Calculated properties

Q: What does r2SCAN give for IrPd6Pt9P2 (space group C2/m)?
A: The perceptual lightness L* is 86, the minimum plasma energy over polarizations is 2.33 eV, the solar-weighted absorptance of a planar surface is 28 %, the localised surface plasmon Q factor (−ε1/ε2) for 633 nm light is 0.66, the reflectance at 633 nm is 71 % and the light transmittance τv of a layer of thickness 10 nm under daylight illumination is 19 %.

Q: What does r2SCAN give for CaC2-type LuC2?
A: The perceptual lightness L* is 97 and the minimum plasma energy over polarizations is 6.87 eV.